With GGA-PBEsol, we obtain for NbMoRu2Co4 (Cmmm) a density of electronic states g(E) within roughly 0.2 eV on either side of the Fermi level of 0.958 states/eV per atom.
With PET-MAD-S 1.6 (machine-learned potential), we obtain for RbZn₂Cl₅ (C2) a formation energy per atom of -1.64 eV/atom.
Calculations on RbIBr (Cm) with r²SCAN (remark: doubtful) yield a harmonic mean of the directional hole effective masses of 0.498 m_e.
With HSE06+D3, we obtain for LaClAt₂ (R3m) an incompressibility of 15 GPa.